Compound, Case, Theory, Remark, Result
"dissociation of adsorbed HCOOH into COOH* and H* on Ru(10-15) bearing 1.2 2,4-dimethylpentadienyl per nm²", "1.69 nm² cell, dmpd: 2,4-dimethylpentadienyl", optB88-vdW//rev-vdW-DF2, the same calculation in rev-vdW-DF2 missed its lab check on clean surfaces' barriers; any barrier to entering the layer is left out, energy of the transition state relative to the gas-phase reactant -0.93 eV
dissociation of adsorbed H2O into adsorbed OH and H on Mo(110) at an EtCp precoverage of 2.3 nm⁻², 1.75 nm² cell, rev-vdW-DF2, this method missed its lab check on clean surfaces' barriers; any barrier to entering the layer is left out, energy of the transition state relative to the gas-phase reactant -0.09 eV
the reaction Ir(EtCp)(CO)2* → Ir(CO)2* + (EtCp)* on Ir(111) precovered with 7.4 O per nm², 1.61 nm² cell, RPBE//rev-vdW-DF2, -, "energy of the transition state relative to the gas-phase reactant 1.18 eV; energy of the transition state less that on the clean surface, both relative to the gas 1.97 eV"